isolated neutral Ca–Zn atom pair, lowest electronic state found, positive if the Zn end is positive
functional: scalar-relativistic r2SCAN
electric dipole moment at an internuclear distance of 3 Å: 0.44 D
electric dipole moment at an internuclear distance of 3.25 Å: 0.17 D

isolated neutral Cd–Au atom pair, lowest electronic state found, positive if the Au end is positive
functional: scalar-relativistic r2SCAN
electric dipole moment at an internuclear distance of 0.4 Å: 1.22 D
electric dipole moment at an internuclear distance of 0.45 Å: -0.71 D
electric dipole moment at an internuclear distance of 0.5 Å: -1.31 D
electric dipole moment at an internuclear distance of 0.6 Å: 1.35 D
electric dipole moment at an internuclear distance of 0.7 Å: -0.11 D
electric dipole moment at an internuclear distance of 0.8 Å: 0.02 D